compound & case & functional & WBI of the Ge–Ge bond to the leaving group & IAO-derived charge of the germanium center [e] & leaving Ge atom charge (IAO) [e] & Wiberg bond index of the forming Ge–O bond \\
\hline
transition state in the aqueous oxidation of the Ge-Ge bond of Ge(GeH3)(SiH3)(OH)-GeH3 (a cluster model of SiGe) by peracetic acid & 3 further explicit waters, etchant at 1 mol/L, one-step oxidation; at this point: 2 Ge-O bonds form, Ge-Ge breaks, O-O breaks and H transfer & ωB97M-V/SMD//B3LYP-D4 & 0.75 & 0.49 & 0.32 & 0.36 \\